We ran HSE06 on the (11-20) face of In4P3As (P3m1) (8.4 Å film) and found that its ⟨d_NN⟩ is 2.530 Å, its height difference between the highest and lowest nuclei in the film is 7.026 Å and its shortest nearest-neighbor distance is 2.489 Å. We ran r²SCAN on the (101) face of Ti5RhSb2 (I4/mcm) (6.9 Å film) and found that its ⟨d_NN⟩ is 2.591 Å, its height difference between the highest and lowest nuclei in the film is 5.771 Å and its shortest nearest-neighbor distance is 2.346 Å. When a (110)-oriented film of HfPt2Au (about 12 Å thick, with Pd for the outermost Au) is calculated with PBEsol, the ⟨d_NN⟩ is 2.737 Å, the thickness t measured between outermost atomic centres is 9.711 Å and the first-neighbor distance from a substitutional site to the film's host atoms is 2.798 Å. We ran r²SCAN on the (001) face of Ta2Nb9 (C2/m) (18.6 Å film) and found that its ⟨d_NN⟩ is 2.762 Å, its height difference between the highest and lowest nuclei in the film is 17.48 Å and its shortest nearest-neighbor distance is 2.595 Å.